DFT results

| compound | system | functional | remark | result |
|---|---|---|---|---|
| missing O atom at the 180° domain boundary on (100) in tetragonal PbTiO₃ | with a and b clamped to SrTiO3, charge +2, defect at (0.5, 0, 0.5) of the non-polar parent's cell, one defect per 65 Å² of wall, wall moving held flat | r2SCAN on r2SCAN+rVV10 geometries | not checked against measurements; uncorrected for its images' field, which can attract the wall | barrier to the wall stepping through the defect in the more favorable direction 0.437 eV; energy barrier for the DW to step through the point defect, hard direction of motion 0.437 eV; overall activation energy for the domain wall to cross the defect, easier direction 0.567 eV; largest overall uphill energy for the domain wall to get past the defect, harder of the two directions 0.568 eV |
| substitutional Al_Hf defect at the (010) 180° domain wall of Pca2_1 Hf₀.₅Zr₀.₅O₂ | with the tetragonal pattern kept and the polar layers in register, cations ordered in planes that alternate along c, at -2% biaxial strain across the polar axis, charge -1, defect at (0, 0, 0) of the non-polar parent's cell, one defect per 53 Å² of wall, wall moving with oxygen staying in its cation tetrahedron | r2SCAN on r2SCAN+rVV10 geometries | not checked against measurements; the periodic cell distorts the wall's potential step; a lower state, in which the wall leaves or distant rows reverse, isn't counted; corrected for a drift in the clean cell's energy; uncorrected for its images' field, which can attract the wall | barrier to the wall stepping through the defect in the more favorable direction 0.085 eV; energy barrier for the DW to step through the point defect, hard direction of motion 0.293 eV |
| O in place of N at the 180° domain wall on (10-10) in wurtzite AlN | the zigzag inversion boundary IDB*, charge +1, one defect per 93 Å² of wall, wall moving held flat | LDA on r2SCAN+rVV10 geometries | not checked against measurements; uncorrected for its images' field, which can attract the wall | barrier to the wall stepping through the defect in the more favorable direction 2.775 eV; energy barrier for the DW to step through the point defect, hard direction of motion 2.978 eV; overall activation energy for the domain wall to cross the defect, easier direction 3.111 eV; largest overall uphill energy for the domain wall to get past the defect, harder of the two directions 3.134 eV |
| Hf_Al at the 180° (21-30) domain wall in wurtzite AlN | an IDB* with a kink every 2½ cells, whose step moves those kinks, charge +1, one defect per 123 Å² of wall | LDA on r2SCAN+rVV10 geometries | not checked against measurements; uncorrected for its images' field, which can attract the wall | barrier to the wall stepping through the defect in the more favorable direction 1.012 eV; energy barrier for the DW to step through the point defect, hard direction of motion 1.019 eV; overall activation energy for the domain wall to cross the defect, easier direction 1.510 eV; largest overall uphill energy for the domain wall to get past the defect, harder of the two directions 1.510 eV |
| substitutional Ca_Hf defect at the (010) 180° domain wall of Pca2_1 Hf₀.₅Zr₀.₅O₂ | with the tetragonal pattern reversed and the polar layers in register, which is locally Pbca, cations ordered in planes that alternate along c, charge -2, defect at (0, 0, 0) of the non-polar parent's cell, one defect per 53 Å² of wall, wall moving with oxygen crossing the cation plane | LDA on r2SCAN+rVV10 geometries | not checked against measurements; uncorrected for its images' field, which can attract the wall | barrier to the wall stepping through the defect in the more favorable direction 0.833 eV; energy barrier for the DW to step through the point defect, hard direction of motion 0.896 eV; overall activation energy for the domain wall to cross the defect, easier direction 0.879 eV; largest overall uphill energy for the domain wall to get past the defect, harder of the two directions 0.938 eV |
| substitutional Y_Hf defect at the (100) 180° domain wall of Pca2_1 Hf₀.₅Zr₀.₅O₂ | with the tetragonal pattern kept and the polar layers in register, cations ordered in planes that alternate along c, charge -1, defect at (0, 0, 0) of the non-polar parent's cell, one defect per 51 Å² of wall, wall moving with oxygen staying in its cation tetrahedron | LDA on r2SCAN+rVV10 geometries | not checked against measurements; the fixed cell favours places midway through a step; depends on the cell's width; uncorrected for its images' field, which can attract the wall | barrier to the wall stepping through the defect in the more favorable direction 0.088 eV; energy barrier for the DW to step through the point defect, hard direction of motion 0.089 eV; overall activation energy for the domain wall to cross the defect, easier direction 0.349 eV; largest overall uphill energy for the domain wall to get past the defect, harder of the two directions 0.377 eV |
| Zr in place of Hf at the 180° domain wall on (010) in polar orthorhombic (Pca21) Hf0.5Zr0.5O2 | with the tetragonal pattern reversed and the polar layers in register, which is locally Pbca, cations ordered in planes that alternate along c, charge 0, defect at (0, 0, 0) of the non-polar parent's cell, one defect per 53 Å² of wall, wall moving with oxygen crossing the cation plane | HSE06 on r2SCAN+rVV10 geometries | not checked against measurements | barrier to the wall stepping through the defect in the more favorable direction 0.848 eV; energy barrier for the DW to step through the point defect, hard direction of motion 0.853 eV; overall activation energy for the domain wall to cross the defect, easier direction 0.854 eV; largest overall uphill energy for the domain wall to get past the defect, harder of the two directions 0.855 eV; domain-wall propagation barrier in the absence of the defect, at equal wall area 0.849 eV |
| Sc in place of Al at the 180° domain wall on (10-10) in wurtzite AlN | the zigzag inversion boundary IDB*, at -2% biaxial strain across the polar axis, charge 0, one defect per 92 Å² of wall, wall moving held flat | PBEsol on r2SCAN+rVV10 geometries | not checked against measurements | barrier to the wall stepping through the defect in the more favorable direction 3.588 eV; energy barrier for the DW to step through the point defect, hard direction of motion 3.645 eV; overall activation energy for the domain wall to cross the defect, easier direction 3.632 eV; largest overall uphill energy for the domain wall to get past the defect, harder of the two directions 3.649 eV; domain-wall propagation barrier in the absence of the defect, at equal wall area 3.561 eV |
| Mg_Zn–V_O complex at the 180° (21-30) domain wall in wurtzite ZnO | an IDB* with a kink every 2½ cells, whose step moves those kinks, charge 0, defect at (0.333, 0.667, 0) and (0.333, 0.667, -0.5) of the non-polar parent's cell, one defect per 89 Å² of wall | r2SCAN+rVV10 | not checked against measurements | barrier to the wall stepping through the defect in the more favorable direction 0.135 eV; energy barrier for the DW to step through the point defect, hard direction of motion 0.370 eV; overall activation energy for the domain wall to cross the defect, easier direction 0.588 eV; largest overall uphill energy for the domain wall to get past the defect, harder of the two directions 1.065 eV; domain-wall propagation barrier in the absence of the defect, at equal wall area 0.491 eV |
| Al_Hf–V_O pair at the 180° domain wall lying in the (010) plane of the polar o-phase (Pca2₁) of HfO₂ | with the tetragonal pattern reversed and the polar layers in register, which is locally Pbca, charge +1, defect at (0, 0, 0) and (0.25, -0.25, 0.25) of the non-polar parent's cell, 3-fold O site, one defect per 53 Å² of wall, wall moving with oxygen crossing the cation plane | PBEsol on r2SCAN+rVV10 geometries | not checked against measurements; uncorrected for its images' field, which can attract the wall | barrier to the wall stepping through the defect in the more favorable direction 0.933 eV; energy barrier for the DW to step through the point defect, hard direction of motion 1.035 eV; overall activation energy for the domain wall to cross the defect, easier direction 1.081 eV; largest overall uphill energy for the domain wall to get past the defect, harder of the two directions 1.082 eV |
| Lu_Ga at the 180° (21-30) domain wall in wurtzite GaN | an IDB* with a kink every 2½ cells, whose step moves those kinks, charge 0, one defect per 87 Å² of wall | HSE06 on r2SCAN+rVV10 geometries | not checked against measurements | barrier to the wall stepping through the defect in the more favorable direction 0.893 eV; energy barrier for the DW to step through the point defect, hard direction of motion 0.905 eV; overall activation energy for the domain wall to cross the defect, easier direction 1.237 eV; largest overall uphill energy for the domain wall to get past the defect, harder of the two directions 1.307 eV; domain-wall propagation barrier in the absence of the defect, at equal wall area 1.137 eV |
| In in place of Al at the 180° domain wall on (10-10) in wurtzite AlN | the zigzag inversion boundary IDB*, charge 0, one defect per 185 Å² of wall, wall moving held flat | r2SCAN on r2SCAN+rVV10 geometries | not checked against measurements | barrier to the wall stepping through the defect in the more favorable direction 6.132 eV; energy barrier for the DW to step through the point defect, hard direction of motion 6.213 eV; overall activation energy for the domain wall to cross the defect, easier direction 6.295 eV; largest overall uphill energy for the domain wall to get past the defect, harder of the two directions 6.306 eV; domain-wall propagation barrier in the absence of the defect, at equal wall area 6.017 eV |
| Sr in place of Hf paired with a vacancy of O at the 180° domain wall on (010) in polar orthorhombic (Pca21) Hf0.5Zr0.5O2 | with the tetragonal pattern reversed and the polar layers in register, which is locally Pbca, cations ordered in planes that alternate along c, charge 0, defect at (0, 0, 0) and (0.25, -0.25, 0.25) of the non-polar parent's cell, 3-fold O site, one defect per 53 Å² of wall, wall moving with oxygen crossing the cation plane | r2SCAN on r2SCAN+rVV10 geometries | not checked against measurements | barrier to the wall stepping through the defect in the more favorable direction 0.820 eV; energy barrier for the DW to step through the point defect, hard direction of motion 1.007 eV; overall activation energy for the domain wall to cross the defect, easier direction 0.900 eV; largest overall uphill energy for the domain wall to get past the defect, harder of the two directions 1.007 eV; domain-wall propagation barrier in the absence of the defect, at equal wall area 0.774 eV |
| Ta in place of Hf paired with N in place of O at the 180° domain wall on (010) in polar orthorhombic (Pca21) HfO2 | with the tetragonal pattern reversed and the polar layers in register, which is locally Pbca, charge 0, defect at (0, 0, 0) and (0.25, -0.25, 0.25) of the non-polar parent's cell, 3-fold O site, one defect per 53 Å² of wall, wall moving with oxygen crossing the cation plane | LDA on r2SCAN+rVV10 geometries | not checked against measurements | barrier to the wall stepping through the defect in the more favorable direction 0.851 eV; energy barrier for the DW to step through the point defect, hard direction of motion 0.945 eV; overall activation energy for the domain wall to cross the defect, easier direction 0.918 eV; largest overall uphill energy for the domain wall to get past the defect, harder of the two directions 0.945 eV; domain-wall propagation barrier in the absence of the defect, at equal wall area 0.840 eV |
| substitutional Ti_Zr defect at the (010) 180° domain wall of Pca2_1 ZrO₂ | with the tetragonal pattern kept and the polar layers in register, charge 0, defect at (0, 0, 0) of the non-polar parent's cell, one defect per 54 Å² of wall, wall moving with oxygen staying in its cation tetrahedron | LDA on r2SCAN+rVV10 geometries | not checked against measurements | barrier to the wall stepping through the defect in the more favorable direction 0.092 eV; energy barrier for the DW to step through the point defect, hard direction of motion 0.144 eV; overall activation energy for the domain wall to cross the defect, easier direction 0.266 eV; largest overall uphill energy for the domain wall to get past the defect, harder of the two directions 0.267 eV; domain-wall propagation barrier in the absence of the defect, at equal wall area 0.174 eV |
| substitutional Ge_Zr defect at the (010) 180° domain wall of Pca2_1 ZrO₂ | with the tetragonal pattern kept and the polar layers in register, charge 0, defect at (0, 0, 0) of the non-polar parent's cell, one defect per 54 Å² of wall, wall moving with oxygen staying in its cation tetrahedron | LDA on r2SCAN+rVV10 geometries | not checked against measurements; the wall slides freely from some places | barrier to the wall stepping through the defect in the more favorable direction 0.082 eV; energy barrier for the DW to step through the point defect, hard direction of motion 0.295 eV; overall activation energy for the domain wall to cross the defect, easier direction 0.813 eV; largest overall uphill energy for the domain wall to get past the defect, harder of the two directions 0.813 eV |